Simulation summary

Compound  System  Method  Remark  ΔE_rxn per molecule (vs uncoated surface + gas, negative if favourable) [eV]
clean Ir(111)  ordered monolayer of the amine C18H39N (R-NH2 → RNH2*, R = octadecyl), molecular coverage 5.24 nm⁻², 1 per periodic cell  BEEF-vdW on rev-vdW-DF2 geometries  not checked against measurements; a thicker slab probably binds a little more strongly  -1.91
pristine anatase TiO₂(101)  ordered monolayer of the carboxylic acid C12H24O3 (R-COOH → RCOO* + H*, R = 11-hydroxyundecyl, H* on a surface anion), molecular coverage 2.58 nm⁻², 1 per periodic cell  optB88-vdW on rev-vdW-DF2 geometries  not checked against measurements  -2.72